| formula | system | method | remark | result |
|---|---|---|---|---|
| 3-atom In cluster on the clean buckled-dimer Ge(100)-p(2×2) surface | most stable isomer not lying flat on the surface | r2SCAN+rVV10 | - | minimum In-In interatomic distance in the cluster 2.96 Å; d_min(Ge_surf) 2.67 Å; q_B(cluster) 0.76 e; cluster-projected net spin moment, Hirshfeld scheme 0.0 Bohr magnetons; energy to detach the cluster from the support with its shape held frozen (positive if bound) 4.07 eV |
| a 4-atom In cluster on Pt(111) | lowest flat-lying form | r2SCAN+rVV10 | the program warned about an electronic state | minimum In-In interatomic distance in the cluster 3.24 Å; d_min(Pt_surf) 2.66 Å; q_B(cluster) 2.19 e; cluster-projected net spin moment, Hirshfeld scheme 0.0 Bohr magnetons; energy to detach the cluster from the support with its shape held frozen (positive if bound) 12.64 eV |